Simulation summary

Cu in Fm$\bar{3}$m, solute Pb on the (100) surface, unreconstructed, with the step along [011], on the vicinal (9 -1 1) surface with terraces 11.4 Å wide, one Pb per 7.6 Å of step, with Pb attached to the step as an adatom
functional: DFT (PBEsol)
remark: converged only to about 0.04 eV
ΔΦ relative to the clean surface: -0.20 eV